First-principles data

crystal	symmetry	functional	calculated band gap [eV]
Ti2TaNbAu2N2	P21/m	r2SCAN meta-GGA	0.00
KLi2Sb	Fm-3m	HSE06 hybrid DFT	2.03